At the DFT-PBE level, Li2SbNbO6 (R-3) (remark: without LO-TO splitting) shows a highest Γ-point phonon frequency of 778 cm-1.